unsupported 6-cation-layer (001) slab cleaved from ferroelectric o-ZrO₂ (Pca21), ε_biaxial = +3%, 1 OH⁻(ads) on P+ and 1 H⁺(ads) on P− per cell of area 28 Å², polar axis ∥ [001]
functional: PBEsol on r2SCAN+rVV10 geometries
remark: not checked against measurements; includes the effect of the field from its faces' net charge; rough, as the bare film leaves this phase
E(products) − E(reactants) per pair of charges put on the faces when the bare slab takes up H₂O: -0.110 eV

a free-standing (112) film of 8 cation layers cut from tetragonal (P42/nmc) Hf0.5Zr0.5O2, indexed on a 3.6 × 3.6 × 5.2 Å cell, Hf and Zr in alternate planes, with 1 HF taken up on each face per 37 Å² cell
functional: PBEsol on r2SCAN+rVV10 geometries
remark: not checked against measurements; it may have no barrier to the lower form; rough, as the bare film leaves this phase; only metastable
[E(slab + n HF) − E(bare slab) − n E(HF)]/n: -2.293 eV

unsupported 4-cation-layer (001) slab cleaved from ferroelectric o-HfO₂ (Pca21), Ps along c, 1 × (OH⁻ on the + face, H⁺ on the − face) adsorbed per cell of area 26 Å²
functional: r2SCAN on r2SCAN+rVV10 geometries
remark: not checked against measurements; rough, as the bare film leaves this phase
E(products) − E(reactants) per pair of charges put on the faces when the bare slab takes up H₂O: -0.925 eV